Simulation summary

We ran r2SCAN meta-GGA on diffusion of the interstitial O along the Σ5 (310)[001] symmetric tilt grain boundary in fluorite NiSi2 (remark: not checked against measurements) and found that its E_seg relative to the same defect in bulk NiSi2 (negative = bound) is -1.72 eV.